Calculated properties

compound	symmetry	system	method	remark	result
HfO2(-111) (monoclinic, hydroxylated, 2.3 terminal OH nm⁻² + 2.3 bridging OH nm⁻²)	-	C atom (in C8H13HfO; bonded to 3 H and C) of the adsorbed product of the step O-H* + Hf(MeCp)2Me(OMe) → O-Hf(MeCp)Me(OMe)* + MeCpH, coverage 0.76 × 10¹⁴ cm⁻²	PBEsol ΔSCF on r²SCAN+rVV10 geometries	not checked against measurements; the product may have lower forms	core-level C 1s binding-energy shift (relative to C bonded to 3 H and C in gaseous Hf(MeCp)2Me(OMe)) -0.34 eV
Si0.5Ge0.5(100)-(2×1), with one F on each dimer atom	-	etch step H(g) → H (on its neighbour Si), with the surface's Ge-Si parted (the first reaction of H• near the Ge-Si back bond of (*Si)2(*SiF)GeF), at a site where one Si atom starts bonded to Si at 2.35, Ge at 2.39, Ge at 2.40, Ge at 2.40 Å, 1.22 nm² cell	r²SCAN+rVV10	one random arrangement of the alloy	d(Si–H) of the new bond in the product 1.51 Å
a-In–Ga–Zn–O with cation ratio In:Ga:Zn = 1:4:1	-	O atom (bonded to 4 Ga; to 3 Ga without the defect; 2.64 Å from the defect) at an O vacancy holding one H (charge -1; as H on metal; the missing O was bonded to 3 Ga; nearest metals Ga at 1.5 Å, Ga at 1.6 Å, Ga at 2.1 Å, Ga at 2.7 Å and Ga at 3.4 Å)	DFT (r2SCAN)	not checked against measurements; a learned potential made the glass; metals trap two of the electrons, and in HSE06 such forms are almost never as stable as charge +1; without the cell's charged background, about 0.2 eV higher per unit of positive charge; with the core hole its sign may differ	initial-state O 1s core-level binding energy shift relative to the O average in the defect-free film 0.53 eV; initial-state O 1s core-level shift (CLS) from the same atom's binding energy in the pristine structure 0.33 eV
amorphous InGaZnO4 of low density (5.53 g/cm³)	-	O atom (bonded to 1 Ga and 3 Zn; 2.82 Å from the defect) at interstitial H (charge +1; as a hydroxyl; nearest metals Ga at 2.4 Å, Ga at 2.6 Å, Zn at 2.6 Å, Zn at 2.9 Å and Ga at 3.0 Å)	DFT (r2SCAN)	such values missed their lab check; a learned potential made the glass	C_Q(¹⁷O) -2.76 MHz; asymmetry parameter of the nuclear quadrupole interaction 0.75
Al3YN4	Cm	B in an interstitial position, chemically ordered alloy	DD-RSH-CAM	a charge may not be stable; a lower state may be missing; this method missed its lab check	lowest stable net charge -2 e
diamond cubic Si	Fd-3m	B in an interstitial position, most stable configuration of each charge state	DD-r²SCAN	-	transition level ε(+/−) measured from the VBM 0.84 eV; shift per unit pressure of the (+1/-1) defect level measured from the valence band edge, E_T − E_V 14 meV/GPa; pressure coefficient of E_C − ε(+1/-1) -31 meV/GPa
Hf0.5Zr0.5O2:Ge (polar orthorhombic, Pca2_1) with Ge on 3.12% of cation sites and 3.12% of O sites vacant, the vacancies uncompensated	-	at zero stress, single quasirandom Zr16Hf15GeO62 supercell without domain walls, tensor axes: 1 long axis, 3 along P (P = 0 in fluorite)	DFT (LDA)	not checked against measurements	piezoelectric modulus d33 -3.5 pm/V; piezoelectric modulus d31 -0.8 pm/V; piezoelectric modulus d32 -3.3 pm/V; piezoelectric modulus d15 -1.7 pm/V; piezoelectric modulus d24 8.6 pm/V; effective thin-film piezoelectric constant d33,f, clamped in plane, along c -4.92 pm/V
MgCu2-type Pt2Sr	-	r2SCAN-optimized geometry	HSE06 + Boltzmann transport with a constant mean free path	the same calculation in r2SCAN missed its lab check; the mean Hall coefficient's sign depends on the scattering that is assumed	ordinary R_H (295 K, B → 0) -2.53 ×10⁻¹⁰ m³/C
gaseous SnMe3Cl	-	name: chlorotrimethyltin	ωB97M-V without VV10//ωB97X-D3(BJ)	-	electric dipole moment 3.31 D
the reaction CH3O* → CH3* + O* on Rh(211)	-	-	r²SCAN+rVV10//rev-vdW-DF2	the same calculation in rev-vdW-DF2 missed its lab check; the slab's lower magnetic state isn't used	activation energy from the adsorbed reactant 1.56 eV
α-cristobalite SiO2(101) with 4.9 single silanols per nm²	-	reaction O-AlEt2* + H → O-AlEt(CH2CH2)* + H2 (hydrogen abstraction by a radical; following O-H* + AlEt3 → O-AlEt2* + C2H6; the grafted Al is bonded to one O and one OH of the surface), 1.63 nm² cell	HSE06-D3(BJ)//r²SCAN+rVV10	-	energy of the slab's lowest unoccupied state relative to the vacuum level after reaction and removal of any gas-phase product -1.49 eV
clean Cu(111) surface	-	reaction [C4H9S]* + Hf(MeCp)2Me(OMe) → Me* + [C4H9S]Hf(MeCp)2(OMe)* (Hf(MeCp)2Me(OMe) = methoxo(methyl)bis(methylcyclopentadienyl)hafnium) at a full inhibitor layer of butanethiol (bound by BuSH → C4H9S* + ½ H2; 6.1 per nm²), 1.48 nm² slab cell, gas phase at 10 Pa	transition-state theory on r²SCAN+rVV10	not checked against measurements; a higher saddle may lie on the way; a product has no bond to the surface, and might desorb; a surface atom is drawn up, over an unknown barrier; an inhibitor lifts off the surface, over an unknown barrier; from a constrained structure, not a true saddle; includes a rearrangement of the surface; the product can fall back, so it assumes a further step that takes 1 s; the top may be a constrained point on the way into the layer; with estimated vibrations	log10(r_net / s⁻¹) per site at 150 °C, competing reactions neglected -31.5; log10(r_net / s⁻¹) per site at 250 °C, competing reactions neglected -28.4; log10(r_net / s⁻¹) per site at 350 °C, competing reactions neglected -26.3